TcMnO$_{3}$ (R-3) by r2SCAN+U => energy of formation -1.88 eV/atom
Fe$_{7}$Nb$_{2}$Ta$_{4}$H$_{3}$ (R32) by DFT (r2SCAN) => largest atomic moment 2.73 μB, magnetisation 0.00 T, size of the spin polarisation at Fermi level 0.00 %, lead of parallel spins over the best other order -22 meV per magnetic atom
SnSr$_{4}$O$_{5}$ (Cm) by DFT (r2SCAN) => energy of formation -2.66 eV/atom
MnSc2O4(OH) (P1) by r2SCAN+rVV10 => calculated band gap 1.02 eV
FeMnGe$_{2}$ (Imm2) by DFT (r2SCAN) => energy of formation -0.06 eV/atom
FeNb$_{2}$(102) surface (I4/mmm) by DFT (r2SCAN) => surface energy 2.54 J/m2
S(4-3-11) surface (R-3) by r2SCAN+D4 => surface energy 0.16 J/m2
double perovskite OsFeCa$_{2}$O$_{6}$ by r2SCAN+U => net moment 0.20 μB/atom
Be3SiB2 (Pn-3m), (221) surface by DFT (r2SCAN) => surface energy 1.58 J/m2
tetragonal tungsten bronze Nb$_{5}$Ba$_{3}$O$_{15}$ by r2SCAN+DMFT at 600 K => magnetic ions' share of the states at the poorer edge of the gap by DMFT, taken as 0 if there is no gap or a wide band sets it 0.00 %
Co9S8 (Fm-3m) by DFT (r2SCAN) => density 5.69 g/cm³, cohesive energy 4.32 eV/atom, states at Fermi level 0.298 per eV per atom; vs observed: density = 5.34 g/cm³ (pentlandite, X-ray cell), cohesive energy = 4.23 eV per atom
CaAs$_{2}$O$_{6}$ (P-31m) by the RPA on formation and cohesion (on r2SCAN's orbitals) (remark: from grey As) => formation energy by the RPA -2.06 eV per atom
ZnGeSiO5 (R3m) by DFT (r2SCAN) => density 4.01 g/cm³, energy above competing phases 248 meV/atom, cohesive energy 5.02 eV/atom
YLaSiS$_{5}$ (Pmc2$_{1}$) by r2SCAN+rVV10 => energy of formation -1.75 eV/atom
Fr3NaPt2Sb4 (Amm2) by r2SCAN+rVV10 => density 6.96 g/cm³
FeBiCaO$_{4}$ (Pca2$_{1}$) by r2SCAN+U => largest atomic moment 3.75 μB, magnetisation 0.00 T, lead of parallel spins over the best other order -179 meV per magnetic atom